crystal & space group & system & method & remark & result \\
\hline
uncoated rutile-phase TiO₂(110) & - & ordered monolayer of the thiol C12H23F3S (R-SH → RS* + H*, R = 12,12,12-trifluorododecyl, H* on a surface anion) & r2SCAN+rVV10 on rev-vdW-DF2 geometries & this kind of calculation missed its lab check; sensitive to the slab's thickness; at one density or more, not every molecule is bonded to the surface; at one density or more, protons moved, so the layer isn't quite the equation's product & molecular areal density of lowest energy per molecule (candidates 2.61, 3.49 and 3.92) 2.61 molecules/nm² \\
4H-silicon carbide & - & Ti–Be defect pair (Ti_Si–Be_Si), 4H polytype, charge -1, spin 1/2, on the hexagonal site of Si and the quasi-cubic site of Si, about C1 symmetry & HSE06 hybrid DFT & - & summed spin population Σρ(Be) 0.06 electrons; summed spin population Σρ(C) 0.89 electrons; summed spin population Σρ(Si) 0.04 electrons; summed spin population Σρ(Ti) 0.01 electrons \\
orthorhombic antimony selenide & Pnma & Se-site Si, on the 4c site with 3 Sb neighbours at a mean 2.87 Å & r2SCAN+rVV10 with HSE06 band edges & such peaks were too low in GaN & PL peak position for radiative hole capture by the -2 charge state 0.42 eV \\
amorphous In-Ga-Zn oxide (In:Ga:Zn = 3:2:1) & - & In atom (bonded to 5 O and 1 H; to 6 O without the defect; 2.26 Å from the defect) at an O vacancy holding one H (charge +1; as H on metal; the missing O was bonded to 2 In, 1 Ga and 1 Zn; nearest metals Ga at 1.9 Å, Zn at 2.1 Å, In at 2.3 Å, In at 2.7 Å and In at 3.2 Å) & LAK on r2SCAN geometries & such values missed their lab check, which had only other elements; a learned potential made the glass & nuclear quadrupole interaction constant C_Q(¹¹⁵In) 291 MHz \\
gaseous RhF & - & name: rhodium monofluoride & binary-encounter-Bethe (BEB) theory on G0W0 levels//ωB97X-D3(BJ) & not checked against measurements & total electron-impact ionization cross section at 70 eV 8.17 Å²; total electron-impact ionization cross section at 100 eV 8.20 Å²; total electron-impact ionization cross section at 200 eV 6.97 Å²; total electron-impact ionization cross section at 500 eV 4.36 Å²; total electron-impact ionization cross section at 1000 eV 2.72 Å² \\
V_Ga near the HfO₂/(0001)-oriented GaN interface & - & 3.5 Å into the GaN from interface 1, the Ga face, (0001), of GaN against HfO2, at a site bonded to 4 N & HSE06 hybrid DFT & one site in one model; a broken-symmetry spin state; this method missed its lab check & U_eff = E(q+1) + E(q−1) − 2E(q) at q = -1 0.55 eV \\
the reaction Ir(acac)3* + H* → Ir(acac)2* + Hacac* on Ir(100) & - & Hacac: acetylacetone (enol), acac: acetylacetonate & harmonic transition-state theory on r2SCAN+rVV10//rev-vdW-DF2 & the same calculation in rev-vdW-DF2 missed its lab check on barriers; only an estimate, as no saddle converged & lg(k_f/s⁻¹) at 200 °C, site-normalised, unit coverages -12.7; lg(k_f/s⁻¹) at 300 °C, site-normalised, unit coverages -8.0; lg(k_f/s⁻¹) at 400 °C, site-normalised, unit coverages -4.8; lg(k_rev/s⁻¹) at 300 °C, site-normalised, unit coverages -28.1 \\
shorted MIM structure of (001)-oriented P4mm BaTiO₃ with (110)-oriented, oxygen-terminated IrO₂ plates & - & 11 cation planes thick, ending in TiO2, rutile IrO2 strained to fit the film, abrupt single-domain model, polarity named as it started, at the interface that the polarization points toward & r2SCAN+rVV10 & not checked against measurements; the film didn't stay uniform, so its phase and any polarization are only the starting ones & number of contacts from film Ti to electrode Ir, normalized by interface area 14.0 per nm²; minimum d(Ti–Ir) across the interface (film Ti, electrode Ir) 2.96 Å; average contact length d_avg from titanium in the film to iridium in the electrode 3.31 Å \\